Computed values

Ir(acac)(CO)2(ads) → Ir(acac)(CO)(ads) + CO(ads) on Ir(111) at a precoverage of 15.5 Zn nm⁻² (1.61 nm² cell, acac: acetylacetonate) was studied in rev-vdW-DF2 (remark: this method missed its lab check on clean surfaces' barriers; it binds differently on the clean surface), where its ΔΔE_TS (covered − clean, each vs. gas phase) equals 2.87 eV.
the gas-phase protolysis Ti(CH3)Cl3 + CH3CH(CH3)OH → Ti(CH3CH(CH3)O)Cl3 + CH4 was studied in transition-state theory with Eckart tunneling on PBE0-D3(BJ)//ωB97X-D3(BJ) (remark: the same calculation in ωB97M-V missed its lab check on rates), where its decadic logarithm of the reaction rate constant in cm³ per molecule per second at 100 °C in the high-pressure limit equals -18.4, its decadic logarithm of the reaction rate constant in cm³ per molecule per second at 200 °C in the high-pressure limit equals -17.9, its decadic logarithm of the reaction rate constant in cm³ per molecule per second at 300 °C in the high-pressure limit equals -17.6 and its decadic logarithm of the reaction rate constant in cm³ per molecule per second at 400 °C in the high-pressure limit equals -17.3.
thermal ALD of HfSi on Si-terminated HfSi(210) (axes b < c < a) from Hf(N(CH3)2)3Cp, then Si2Cl6, then H2 (doses: 10 Pa for 2 s then 100 Pa for 10 s then 100 Pa for 10 s, with 5 s purges) was studied in a mean-field microkinetic model on optB88-vdW//rev-vdW-DF2 (worse than guessing on published processes) (remark: this model missed its lab check; the model has no sink for the precursor's carbon, so any that stays limits growth; some by-products' volatility is assumed; no growth of HfSi, with solid HfC favoured; that may be false, as this functional puts deposition too far uphill), where its net Hf GPC at 200 °C equals 0.00 atoms/nm² and its net Si GPC at 200 °C equals 0.00 atoms/nm².
Within G0W0@ωB97X-D3(BJ)//ωB97X-D3(BJ), gaseous ZnCl2(NMe3) (name: dichloro(trimethylamine)zinc) is found to have a binding energy of occupied level 1 counted down from the HOMO, degenerate levels counted once of 10.5 eV.
Within r2SCAN, an O atom (bonded to 2 In and 1 Zn; 3.08 Å from the defect) at an O vacancy (charge +2; the missing O was bonded to 2 Ga and 1 Zn; nearest metals Ga at 1.8 Å, Zn at 1.9 Å, Ga at 2.7 Å, Ga at 2.7 Å and Ga at 3.4 Å) in a-InGaZnO (In:Ga:Zn = 2:1:1) (remark: such values missed their lab check; a learned potential made the glass) is found to have an oxygen-17 quadrupolar coupling C_Q of 4.64 MHz and an electric-field-gradient (EFG) asymmetry η of 0.51.
Within PBEsol, randomly placed Nb atoms on Al sites in CuAl2 [I4/mcm] (2.9 per 100 lattice sites, or 4% of the Al sites) (remark: many defects may have changed form on relaxing) is found to have a root-mean-square displacement of atoms from their ideal lattice positions of 0.14 Å and a largest eigenvalue of the strain tensor relative to the volume-matched perfect crystal, in any cell, accurate to within 2 points of 0.7 %.
Within HSE06, the Fe–N complex (Fe_Ga–N_i) in GaN (charge +2, spin 2, about C1 symmetry, nucleus: Ga with 4 N at 1.94 to 1.97 Å, 3.26 Å from the atom with the most spin) (remark: may be spin-contaminated; the isotropic part lacks core polarization) is found to have a smallest-magnitude principal value of the ⁶⁹Ga hyperfine tensor of 4.95 MHz, an intermediate-magnitude principal value of the ⁶⁹Ga hyperfine tensor of 5.41 MHz and a largest-magnitude principal value of the ⁶⁹Ga hyperfine tensor of 9.54 MHz.
the aqueous-phase reaction of HF2⁻ with SiH2(SiH3)-SiH3 (Si cluster model) that breaks the Si-Si bond (without additional explicit water molecules, etchant 1 mol L⁻¹, associative route) was studied in r2SCAN-D4/SMD//B3LYP-D4 (remark: this method missed its lab check; with so few waters the barrier may be far off), where its maximum Gibbs energy rise from the reactants or any minimum to a later transition state at 25 °C equals 76.0 kJ mol⁻¹ and its log10 of the reaction rate per bond in 1/s from the Eyring equation at 25 °C with 1 M etchant equals -0.5.